Br4Rb2Te [I4/mmm] / LDA (VWN) / computed electronic band gap: 1.68 eV
ordered Cs1.5Rb0.5N3I [P4] / LDA / atomic volume: 26.5 A^3/atom